Q: What does optB88-vdW//r2SCAN+rVV10 give for a full inhibitor layer of butanethiol (bound by BuSH + NH2* → C4H9S* + NH3) on aminated monoclinic HfO2(001), with 3.8 bridging NH2 and 3.8 bridging OH per nm² (1.06 nm² cell, 3.8 molecules per nm²) (remark: r2SCAN+rVV10 missed its lab check on layers' densities and losses; the slab has a lower form)?
A: The average reaction energy per molecule is -0.48 eV and the reaction energy of putting back the most weakly held molecule is -0.64 eV.

Q: What does r2SCAN give for the 32 In atoms in amorphous In-Ga-Zn-O (In:Ga:Zn = 4:2:3) (quenched, defect-free, sample ID 6) (remark: not checked against measurements; a learned potential made the glass)?
A: The site-averaged In 1s binding energy shift ΔEB neglecting final-state effects for the 3 atoms with a first coordination shell of 4 O, relative to the overall In average is 0.23 eV, the site-averaged In 1s binding energy shift ΔEB neglecting final-state effects for the 19 atoms with a first coordination shell of 5 O, relative to the overall In average is 0.02 eV and the site-averaged In 1s binding energy shift ΔEB neglecting final-state effects for the 10 atoms with a first coordination shell of 6 O, relative to the overall In average is -0.11 eV.

Task: estimate the rev-vdW-DF2 result for the clean AlN(10-10) surface with an adsorbed W_4 cluster (no reaction with the surface) (remark: the same calculation in r2SCAN+rVV10 missed its lab check).
Answer: energy of the heaped or upright form less the flat-lying form 0.34 eV

Q: What does B2GP-PLYP-D3(BJ)//ωB97X-D3(BJ) give for the gas-phase dissociative electron attachment e⁻ + HNEt2 → NEt2 + H⁻ (parent molecule: diethylamine) (remark: not checked against measurements)?
A: The thermochemical threshold at 0 K is 3.37 eV.

Q: What does transition-state theory on r2SCAN+rVV10 give for bis(ethylcyclopentadienyl)ruthenium adsorbed on a full inhibitor layer of 3-hexyne (bound by hexyne → C6H9* + ½ H2; 3.2 per nm²) on bare (0001) face of ruthenium (A = 1.57 nm², P = 10 Pa) (remark: not checked against measurements; with estimated vibrations)?
A: The log10 of the fractional coverage of physisorbed or chemisorbed intact molecules in equilibrium with the gas at 250 °C, not counting reactions is -7.8.

Q: What does HSE06 (relaxed in HSE06) give for N on O's site in amorphous In-Ga-Zn oxide (In:Ga:Zn = 2:1:3) (at an O site originally bonded to Zn at 1.98 Å, Zn at 2.08 Å, In at 2.17 Å, In at 2.22 Å, Fermi level at the conduction band minimum, against ½N2 and ½O2) (remark: a learned potential made the glass; not checked against measurements, and a related check on crystals missed; one site in one model)?
A: The E_f (q = +1) is 5.82 eV, the E_f (q = 0) is 4.88 eV and the E_f (q = -1) is 4.13 eV.

Q: What does LAK on r2SCAN geometries give for diamond-cubic Ge (Fd-3m) with 3.12% of its atoms replaced by In (1.4×10²¹ cm⁻³) (periodic dopants in charge state q = 0, undoped lattice parameters from r2SCAN, w/o SOC, CB edge taken as Ec(L)) (remark: not checked against measurements)?
A: The εv − εF for the undoped host with a jellium background at matched hole concentration is 0.484 eV.

Q: What does r2SCAN+rVV10 give for non-polar orthorhombic (Pbcn) HfO2 with Zr on 25% of the cation sites, with the dopants filling adjacent cation planes in turn, normal to the polar phase's b axis (unstrained Hf24Zr8O64 supercell)?
A: The average volume per cation is 36.58 Å^3.

Q: What does HSE06-D3(BJ)//r2SCAN+rVV10 give for the reaction Hf* + F* + Hacac(g) → Hf(acac)* + HF(g) at a top Hf atom (originally bonded to 6 F) on HfF4 (100) (A = 1.52 nm² per surface cell) (remark: not checked against measurements)?
A: The reaction energy of the ligand's uptake is -1.23 eV.

Task: estimate the PBEsol on rescaled r2SCAN geometries result for a free-standing 0.47 nm diameter [100] nanowire of TiSi2 (Fddd) (with a the shortest axis and c the longest, 6 atoms per repeat, as Ti2Si4, 300 K, current along the wire) (remark: not checked against measurements; partly reconstructed from the ideal cut; another spin state competes).
Answer: ballistic Landauer conductance 0.991 G₀, area-normalized ballistic conductance 0.441 ×10¹⁵ S/m², ballistic conductance per unit area relative to bulk 0.656, fraction of bulk conductivity at the same constant scattering time 0.237 and majority-spin fraction of the ballistic conductance 100 %

Task: estimate the harmonic transition-state theory on optB88-vdW//rev-vdW-DF2 result for the dissociation of adsorbed NH3 into adsorbed NH2 and H on the Al/Sc-terminated Al3Sc(111) surface (remark: the same calculation in rev-vdW-DF2 missed its lab check on barriers).
Answer: log10 of the forward rate constant in s⁻¹ at 200 °C 0.4, log10 of the forward rate constant in s⁻¹ at 300 °C 2.4, log10 of the forward rate constant in s⁻¹ at 400 °C 3.8, log10 of the reverse rate constant in s⁻¹ at 300 °C, per site at unit coverages -1.9 and log10 of the reactive sticking coefficient at 300 °C -4.2

Task: estimate the B2GP-PLYP-D3(BJ)//ωB97X-D3(BJ) result for the gas-phase ion-pair formation e⁻ + Sb(SH)2 → Sb(SH)⁺ + SH⁻ + e⁻ (remark: not checked against measurements).
Answer: thermochemical threshold at 0 K 8.06 eV

Task: estimate the r2SCAN+rVV10 result for a 3-layer InSe slab with the stacking sequence AbbA BccB CaaC (stacking read from the bottom up, capitals denote anions, perpendicular displacement field D/ε0, positive from bottom to top, ions clamped) (remark: not checked against measurements).
Answer: calculated energy gap in an applied field of 2 V/nm 1.179 eV

Q: What does transition-state theory on r2SCAN+rVV10 give for the reaction O-H* + MoO2Cl2 → O-MoO2Cl* + HCl at a full inhibitor layer of (dimethylamino)trimethylsilane (bound by SiMe3(NMe2) + H* → SiC3H9* + C2H7N; 2.5 per nm²), less one molecule per cell, on a-Si2N2O with NH2, OH and NH surface densities of 1.7, 3.4 and 3.4 nm⁻² (A = 1.18 nm², P = 10 Pa) (remark: not checked against measurements; its edge-sharing tetrahedra may be unusually reactive; one patch of a glass that a learned potential made; the slab has a lower form; with estimated vibrations)?
A: The kB T² d ln k/dT for the reaction from the adsorbed state at 400 °C is 0.53 eV, the log10 of the prefactor of the reaction from the adsorbed state in s⁻¹ at 400 °C is 13.2, the log10 of the surface reaction rate constant relative to the adsorbed state, k in s⁻¹, T = 400 °C is 9.3 and the log10 of the reactive sticking coefficient at 400 °C is -1.1.

Q: What does harmonic transition-state theory on optB88-vdW//rev-vdW-DF2 give for dissociation of adsorbed Rh(cyclo[CCHCHCHCH])(CO)2 into Rh(CO)2* and cyclo[CCHCHCHCH]* on Rh(111) (remark: the same calculation in rev-vdW-DF2 missed its lab check on barriers; the saddle has no imaginary mode on a rigid slab)?
A: The log10 of the reverse rate constant in s⁻¹ at 300 °C, per site at unit coverages is 12.3.

Q: What does r2SCAN with HSE06 band edges give for the point defect Ag_{Si} in alpha-silicon nitride (at the 6c position, 4 × N at ⟨d⟩ = 1.74 Å)?
A: The zero-phonon line (ZPL) for electron capture at q = -1 is 3.65 eV, the relaxation energy E_rel (electron capture, initial charge -1) is 0.73 eV, the average phonon energy for electron capture in charge state -1 is 78 meV, the classical ΔEb for nonradiative electron capture at charge -1 is 2.95 eV and the 300 K emission peak width (FWHM) for capture of a CBM electron by the -1 charge state is 0.59 eV.

Task: estimate the r2SCAN+rVV10//rev-vdW-DF2 result for AlH3Br on Al-terminated Al3Ta(110) (remark: the same calculation in rev-vdW-DF2 missed its lab check).
Answer: E_form (ref. Al(s), HBr(g), H2(g)) -2.61 eV

Q: What does r2SCAN+rVV10 give for WCl5 adsorbed on bare RuAl(110) (coverage 1.00 per nm², intact) (remark: at best metastable, as a reacted form is lower in r2SCAN+rVV10)?
A: The shortest bond from adsorbate W to surface Al is 2.56 angstrom, the shortest bond from adsorbate Cl to surface Ru is 2.37 angstrom and the maximum adsorption-induced W–Cl bond length change is 0.197 angstrom.

Task: estimate the LAK on r2SCAN geometries result for an O atom (bonded to 3 Ga; 2.55 Å from the defect) at an O vacancy holding two H (charge 0; as two H on metals; the missing O was bonded to 1 In and 2 Ga; nearest metals Ga at 1.9 Å, In at 2.4 Å, In at 3.1 Å, Ga at 3.3 Å and Ga at 3.4 Å) in a-In-Ga-O (cation ratio In:Ga = 1:2) (remark: such values missed their lab check; a learned potential made the glass; includes a lasting rearrangement of the glass).
Answer: ¹⁷O QCC (C_Q) 7.18 MHz

Task: estimate the HSE06 on r2SCAN geometries result for an O atom (bonded to 1 In, 1 Ga and 2 Zn at 1.90 to 2.16 Å) in amorphous In-Ga-Zn-O (In:Ga:Zn = 1:2:1) (quenched, defect-free, sample ID 1) (remark: such values missed their lab check; a learned potential made the glass).
Answer: ¹⁷O QCC (C_Q) -1.93 MHz

Task: estimate the HSE06-D3(BJ)//r2SCAN+rVV10 result for the reaction O-H* + CoCp2 → O-Co(C5H5)* + CpH (CoCp2 = bis(cyclopentadienyl)cobalt) at a full inhibitor layer of (dimethylamino)trimethylsilane (bound by SiMe3(NMe2) + H* → SiC3H9* + C2H7N; 2.8 per nm²) on amorphous SiO2 with 4.1×10¹⁴ OH/cm² (slab cell with a surface area of 1.45 nm²) (remark: not checked against measurements; one patch of a glass that a learned potential made; the slab has a lower form).
Answer: reaction energy from the separated reactants to the separated products 0.90 eV

Q: What does B3LYP-D4/C-PCM with no outer waters give for [Ni(C4H4O6)(H2O)5]⁰(aq) (octahedral, triplet, ligand bound by 1 carboxyl O, protonated at alcohol O ×2; ligand, in any protonation state: L-tartrate)?
A: The Ni–O coordination distance for the bound carboxyl group is 2.052 angstrom, the min. Ni–water bond length is 2.088 angstrom and the longest Ni–water bond distance is 2.106 angstrom.

Task: estimate the r2SCAN + Boltzmann transport result for fluorite AuAl2(110) with a flat, clean surface (simulation cell covering 153 Å² of surface) (remark: this method missed its lab check on pure metals; the bare face reconstructs in this cell).
Answer: degree of diffuse electron scattering, 1 - p (0 when purely specular) 0.285, current-direction-averaged slope of film resistivity versus inverse thickness per surface, thick-film limit 5.06 μΩ cm nm, thickness-normalised excess resistivity Δρ·d for one surface of a thick film, current in the [1-10] direction 3.41 μΩ cm nm, thickness-normalised excess resistivity Δρ·d for one surface of a thick film, current in the [001] direction 6.65 μΩ cm nm, 1 - p, unrelaxed (0 for a specular surface) 0.224 and slope of film resistivity versus inverse thickness per surface, thick-film limit, if surface scattering were fully diffuse 17.76 μΩ cm nm

Task: estimate the PBEsol (partly with r2SCAN force constants) + T-matrix and Boltzmann transport result for In on B's site in BN (F-43m) (neutral, 1e20 defects/cm³) (remark: the same calculation in r2SCAN missed its lab check; from a small supercell, whose images affect the defect strongly).
Answer: average phonon-defect scattering rate at 3 THz 4.1 ns⁻¹, average phonon-defect scattering rate at 4 THz 37 ns⁻¹, average phonon-defect scattering rate at 6 THz 380 ns⁻¹, average phonon-defect scattering rate at 8 THz 75 ns⁻¹, average phonon-defect scattering rate at 12 THz 72 ns⁻¹ and average phonon-defect scattering rate at 16 THz 110 ns⁻¹

Q: What does r2SCAN on HSE06 geometries give for the point defect O_{i} in IGZO (InGaZnO4) (P2/m) (Ga and Zn ordered in rows, charge +1, spin 1/2, about Cs symmetry, nucleus: In with 6 O at 2.12 to 2.31 Å, 2.31 Å from the atom with the most spin) (remark: the state is in doubt)?
A: The e²Qq/h of ¹¹⁵In is 183 MHz and the spin density integrated over the atom's Voronoi cell is -0.002 electrons.

Task: estimate the r2SCAN-D4//ωB97X-D3(BJ) result for the gas-phase ion-pair formation e⁻ + AlMe2(NMe2) → AlMe2⁺ + NMe2⁻ + e⁻ (remark: not checked against measurements).
Answer: thermochemical threshold at 0 K 9.64 eV

Task: estimate the PBEsol ΔSCF on HSE06 geometries result for a Ga atom (bonded to 3 O at 1.82 to 1.84 Å and 1 N at 1.86 Å; bonded to the added N; 6.8 Å into the amorphous InGa3Zn2O8 from the interface) at an O vacancy with added N (charge -1; 6.2 Å into the amorphous InGa3Zn2O8 from the interface) in a stack of a-HfO2 on a-InGa3Zn2O8 (remark: atoms' shifts narrowly missed their lab check; one small model of the interface; includes a wider rearrangement of the stack).
Answer: defect-induced shift in the Ga 2p binding energy of the same atom -0.75 eV, initial-state Ga 2p binding energy shift relative to the same atom in the defect-free structure -0.55 eV and final-state term of ΔEB(Ga 2p) relative to the same atom in the defect-free model -0.20 eV

Q: What does CCSD(T)//ωB97X-D3(BJ) give for gaseous Rh(CO)(PH3) (name: carbonyl(phosphine)rhodium) (remark: not checked against measurements)?
A: The vertical IE is 7.35 eV, the electron affinity at the fixed neutral geometry is 1.14 eV, the EA_ad is 1.49 eV and the vertical detachment energy of the anion is 1.99 eV.

Task: estimate the ωB97M-V//ωB97X-D3(BJ) result for the gas-phase EI fragmentation pathway Al(OAc)2 + e⁻ → [Al(OAc)]⁺ + OAc + 2e⁻ (remark: not checked against measurements).
Answer: thermochemical threshold at 0 K 11.71 eV

Task: estimate the r2SCAN+rVV10 result for the reaction Mg-O + H2O → Mg-OH + H-O of one molecule with one Mg-O bond in MgAl2O4 in non-crystalline form (single typical site, bond length 2.05 Å, first shell of target Mg: 5 O, of leaving O: 3 Al and 1 Mg, angles to the bond at O: 96°, 111°, 114°) (remark: this method missed its lab check on reaction energies; a learned potential made the glass; other bonds change too; the search is unsure in glasses with a metal; the attacked bond doesn't fully break).
Answer: reaction energy relative to the gas-phase molecule and the pristine glass (negative = exothermic) 0.63 eV

Task: estimate the r2SCAN result for a Hf atom (bonded to 6 O at 2.01 to 2.19 Å; 2.0 Å from the defect's centre; 5.0 Å into the amorphous HfO2 from the electrode's outer plane) at an O vacancy (3.8 Å into the amorphous HfO2 from the electrode's outer plane) in a stack of amorphous HfO2 between TaN(001) electrodes with 4.8 more O per nm² (remark: one small model of the interface; the stack has a lower, rebuilt form).
Answer: ground-state Bader charge of Hf 2.69 e

Task: estimate the r2SCAN result for the APB on (112) in zinc selenide (ZnSe) (F-43m) (after in-plane rigid-body translation from the ideal structure, average of two inequivalent boundaries) (remark: not checked against measurements; the two boundaries charge each other, so it depends on their spacing).
Answer: planar fault energy 1882 mJ/m²